First-principles data

Task: estimate the RPBE-D3//r2SCAN+rVV10 result for dicobalt hexacarbonyl tert-butylacetylene adsorbed on fluorinated β-Ga2O3(010), with 2.9 terminal F and 8.7 bridging F per nm² (coverage 0.73 per nm², intact) (remark: not checked against measurements; the surface is metastable, as it has a lower form).
Answer: energy of adsorption, negative when adsorption is favorable -0.67 eV

Task: estimate the r2SCAN+rVV10 result for hexafluoroacetylacetone (enol) adsorbed on Ru(0001), with a quarter layer of O in hcp hollows (2×2) (coverage 0.99 per nm², intact) (remark: not checked against measurements).
Answer: energy of adsorption, negative when adsorption is favorable -1.50 eV